With MACE-MPA-0 (machine-learned potential), we obtain for Zr2PtNiSn2 (space group R3m) (remark: without LO-TO splitting) a highest-frequency Γ mode without LO–TO splitting of 211 cm-1. With WC, we obtain for L12 Ag3Au (space group Pm-3m) a cell volume per atom of 16.9 Å³ per atom. Calculations on Li8GeO6 (space group R-3) with SevenNet-0+D3(BJ) (machine-learned potential) yield a lowest ω_opt(Γ) (< 0 if imaginary) of 207.9 cm-1. Calculations on SnGeSi4 (space group P3m1) ([1-100] axis strained uniaxially by -1.5%) with PBE yield a cell volume per atom of 23.1 Å³ per atom. Calculations on Ta5Ge3 (space group I4/mcm) (-0.75% biaxial strain in the (001) plane) with PET-OMat-S (machine-learned potential) yield a strain energy per atom of 2.230 meV per atom and a ⟨σ∥⟩ (tension positive) of -2.888 GPa. Calculations on SnSi3CGe3 (space group Cm) (ε_biax = +3% in the (001) plane) with B3PW91 yield a calculated Eg of 0.89 eV. With LDA, we obtain for SbTaS4 (space group Cm) (at p = 4.5 GPa) a calculated Eg of 0.00 eV. Calculations on fluorite TiO2 with revPBE (remark: doubtful: it includes the strain energy of another functional's geometry) yield a ΔHf of -2.55 eV atom⁻¹. Measurements on TiO2 (rutile, P42/mnm) find a formation enthalpy of -944 kJ/mol (298 K). With r2SCAN, we obtain for α-Li2O (at p = 6 GPa) a unit cell dimension a of 4.488 Å, a crystallographic density Dx of 2.196 g/cm3, an average nearest-neighbor distance ⟨dNN⟩ of 1.943 Å, a shortest Li–neighbor distance in the first coordination shell of 1.943 Å, a maximum distance from Li to its first-shell neighbors of 1.943 Å and a (V − V0)/V0 of -5.467 %. In experiments on Li2O (Fm-3m) at ambient pressure, the density is 2.013 g/cm³ (298 K). In experiments on Li2O (fluorite, Fm-3m) at ambient pressure, a = 4.62 Å (X-ray diffraction). Calculations on CaAl2HfO6 (space group Imm2) ([100] axis strained uniaxially by +2.4%) with HSE06@PBE yield a calculated minimum direct energy gap of 6.002 eV. Calculations on C14 HfAl2 (space group P63/mmc) (+3% biaxial strain in the (0001) plane) with r2SCAN yield a cell volume per atom of 17.8 Å³ per atom. Calculations on GaAl2N3 (space group P3m1) (+3% shear strain between [11-20] and [1-100]) with PBEsol (remark: doubtful) yield a directional harmonic mean hole mass ⟨1/mh*⟩⁻¹ of 0.595 m_e. With revTPSS, we obtain for SrAl2ZrO6 (space group R32) (remark: doubtful) a directional harmonic mean hole mass ⟨1/mh*⟩⁻¹ of 1.880 m_e. Calculations on Sr2TiSnS6 (space group P-3m1) with mBJ yield a directional harmonic mean hole mass ⟨1/mh*⟩⁻¹ of 0.628 m_e. With PET-OMat-S+D3(BJ) (machine-learned potential), we obtain for In3GaSe3S (space group P3m1) (+1.5% biaxial strain in the (0001) plane) a cell volume per atom of 28.0 Å³ per atom. With PBEsol, we obtain for Cu2PdSn (space group P21/m) (+1% biaxial strain in the (001) plane) an electronic density of states near the Fermi level (within about 0.2 eV) of 0.349 states/eV per atom, a strain energy per atom of 1.427 meV per atom and a ⟨σ∥⟩ (tension positive) of 1.757 GPa.